1. gaseous V(OMe)3, name: trimethoxovanadium: binary-encounter-Bethe (BEB) theory on G0W0 levels//ωB97X-D3(BJ) (remark: not checked against measurements) total electron ionization (EI) cross-section maximum 19.0 Å², electron energy at the peak of the ionisation cross section 83 eV
2. wurtzite gallium(III) nitride (P63mc, no. 186), manganese–zinc defect pair (Mn_Ga–Zn_Ga), charge 0, spin 3/2, about Cs symmetry, nucleus: Mn with 4 N at 1.81 to 1.94 Å, part of the defect and with the most spin: PBEsol on HSE06 geometries (remark: transition-metal guests' couplings missed their lab check; the orbital term is left out, and may be large) isotropic hyperfine constant a of ⁵⁵Mn -85.0 MHz, ⁵⁵Mn dipolar HFC constant (A∥ − A_iso)/2 -40.6 MHz
3. CF4 adsorbed on hydroxylated bixbyite In2O3(111), with 3.4 bridging OH per nm², coverage 0.56 per nm², intact: ωB97M-V//r2SCAN+rVV10 (remark: not checked against measurements) ΔE_ads (negative means binding) -0.33 eV
4. hydroxylated α-cristobalite SiO2(101) (single silanols, 4.9 OH/nm²), band of the O-H stretch of hydrogen-bonded OH bonded to Hf and Si (one mode per cell) at the reacting site before the step O-HfI3* + H2O → O-HfI2(OH)* + HI (earlier: HfI4 binds at O-H and loses I as HI), supercell cross-section 1.6 nm²: DFT-PBEsol (remark: not checked against measurements; rough, from few k-points) total in-plane IR intensity per cell (both components added) 890 km/mol
5. amorphous indium gallium oxide with an atomic In:Ga ratio of 1:2, In atom (neighbours O at 2.08, 2.12, 2.19, 2.21, 2.21 and 2.45 Å; nearest metal Ga at 3.28 Å; 5.79 Å from the defect) at an O vacancy holding one H (charge 0; as H on metal; the missing O was bonded to 1 In and 2 Ga; nearest metals Ga at 1.7 Å, Ga at 1.9 Å, Ga at 3.0 Å, Ga at 3.2 Å and In at 3.3 Å): DFT (r2SCAN) (remark: not checked against measurements; a learned potential made the glass; it may ionize in a larger cell; this method's Ga and In couplings were 30 to 70% too small in two measured radicals; the isotropic part lacks core polarization; this form is never the stable one in HSE06) isotropic part of the ¹¹⁵In hyperfine tensor 129 MHz, principal ¹¹⁵In hyperfine coupling constant of least magnitude 127 MHz, principal hyperfine parameter A_ii of ¹¹⁵In (second largest in magnitude) 128 MHz, ¹¹⁵In A-tensor principal value (largest by absolute value) 132 MHz
6. the reaction (CH3)2NNH2* → CH3N(CH2)NH2* + H* on Mo(110) precovered with 1.1 PhMe per nm², 1.75 nm² cell: r2SCAN+rVV10//rev-vdW-DF2 (remark: the same calculation in rev-vdW-DF2 missed its lab check on clean surfaces' barriers; any barrier to entering the layer is left out) apparent activation barrier, referenced to the gas-phase reactant -1.22 eV
7. amorphous Ga-Zn oxide (Ga:Zn = 1:2), Ga atom (bonded to 4 O; 3.12 Å from the defect) at an O vacancy (charge +2; the missing O was bonded to 1 Ga and 3 Zn; nearest metals Zn at 2.1 Å, Ga at 2.3 Å, Zn at 2.5 Å, Zn at 2.7 Å and Zn at 2.9 Å): DFT (r2SCAN) (remark: not checked against measurements; a learned potential made the glass; includes a lasting rearrangement of the glass; without the cell's charged background, about 0.2 eV higher per unit of positive charge; with the core hole its sign may differ) initial-state Ga 1s binding energy relative to the average for gallium in the defect-free film 0.71 eV, initial-state Ga 1s core-level binding energy shift relative to the same atom in the defect-free structure 0.37 eV
8. Si dangling bond with N_3 back-bonding and an added H, near the Si3N4-on-GaN(1-100) interface, 4.5 Å from interface 1 on the amorphous Si3N4 side: TASK (remark: one site in one model; one charge is only metastable; the glass itself may hold the carrier; a lower structure may be missing; involves a charge at which the stack's own anions bond to each other; the same calculation in HSE06 missed its lab check) trap energy E_T − E_V for the +2/+1 transition, with respect to the GaN valence band 0.05 eV, trap energy E_T − E_V for the +2/0 transition, with respect to the GaN valence band 0.28 eV